## CaMgMo₆S₈ (space group P1)
r2SCAN results
shear modulus G: 34 GPa
elastic modulus: 89 GPa

## La₃YTi₂O₁₀ (space group Pm)
r2SCAN results
shear modulus G: 55 GPa
elastic modulus: 144 GPa

## InSb₂Se₃S₃ (space group Cm)
r²SCAN+rVV10 results
shear modulus G: 15 GPa
elastic modulus: 40 GPa

## TiPtSi (space group F4̄3m)
r²SCAN+rVV10 results
shear modulus G: 78 GPa
elastic modulus: 206 GPa

## As2Te3 (space group Pnn2)
r²SCAN+rVV10 results
shear modulus G: 13 GPa
elastic modulus: 32 GPa

## Ba₇MgIr₈F₄₈ (space group P1)
r2SCAN results
shear modulus G: 22 GPa
elastic modulus: 55 GPa

## YSc₅N₆ (space group C2/m)
r2SCAN results
shear modulus G: 156 GPa
elastic modulus: 373 GPa

## Ba₂SrO₂(O₂) (space group P4/nmm)
r2SCAN results
shear modulus G: 40 GPa
elastic modulus: 103 GPa

## Sr2La2As3 (space group R-3m)
r²SCAN+rVV10 results
shear modulus G: 19 GPa
elastic modulus: 47 GPa

## BaYHf₂N₄ (space group R3̄m)
r2SCAN results
shear modulus G: 122 GPa
elastic modulus: 296 GPa

## BeAl₄P₄Se (space group Pmn2₁)
r2SCAN results
shear modulus G: 51 GPa
elastic modulus: 128 GPa

## Ni₅Rh₂Ga (space group P4/mmm)
r2SCAN results
shear modulus G: 87 GPa
elastic modulus: 230 GPa

## NaIr₅Zn₂Al₂As (space group P4/nmm)
r2SCAN results
shear modulus G: 66 GPa
elastic modulus: 168 GPa

## NaGe₂N₃ (space group Cmc2₁)
r2SCAN results
shear modulus G: 86 GPa
elastic modulus: 216 GPa

## Ca3CuGa2P3S (space group R-3m)
r2SCAN results
shear modulus G: 51 GPa
elastic modulus: 124 GPa

## Cs₃VSe₄ (space group Pnma)
r²SCAN+rVV10 results
shear modulus G: 6 GPa
elastic modulus: 17 GPa

## high-temperature YBO3 (space group C2/c)
r2SCAN results
shear modulus G: 51 GPa
elastic modulus: 134 GPa

## ZnInGaO₄ (space group R3m)
r2SCAN results
shear modulus G: 64 GPa
elastic modulus: 171 GPa

## Ti₂GaAl₄Ge (space group Cmmm)
PBEsol results
shear modulus G: 92 GPa
elastic modulus: 217 GPa

## Na₂Mg₃W₅N₁₀ (space group R3m)
r2SCAN results
shear modulus G: 149 GPa
elastic modulus: 367 GPa

## CaMgAl₂Si₂N₆ (space group P1)
r2SCAN results
shear modulus G: 111 GPa
elastic modulus: 277 GPa

## MnSn₃ (space group P1̄)
r2SCAN results
shear modulus G: 17 GPa
elastic modulus: 45 GPa

## MgO₂ (space group Pnnm)
r²SCAN+rVV10 results
shear modulus G: 85 GPa
elastic modulus: 214 GPa

## ZrSn(BO₃)₂ (space group R3̄)
r²SCAN+rVV10 results
shear modulus G: 47 GPa
elastic modulus: 124 GPa

## CsLiUSe₃ (space group Cmcm)
r²SCAN+rVV10 results
shear modulus G: 19 GPa
elastic modulus: 47 GPa

## Ir₈Zn₄GaSi₃ (space group P4/mmm)
r2SCAN results
shear modulus G: 84 GPa
elastic modulus: 226 GPa

## Al₃CrO₆ (space group R3)
r²SCAN+U results
shear modulus G: 152 GPa
elastic modulus: 379 GPa

## Na₇O₂(PO₄) (space group Cc)
PBEsol results
shear modulus G: 24 GPa
elastic modulus: 60 GPa

## CuAl₃O₆ (space group R3)
r²SCAN+U results
shear modulus G: 147 GPa
elastic modulus: 366 GPa

## NiCu₂Be₂Ga (space group I4/mmm)
r2SCAN results
shear modulus G: 69 GPa
elastic modulus: 178 GPa

## YZn₂ (space group P6/mmm)
r2SCAN results
shear modulus G: 48 GPa
elastic modulus: 118 GPa

## RbKPdTeO₅ (space group P1̄)
r2SCAN results
shear modulus G: 14 GPa
elastic modulus: 38 GPa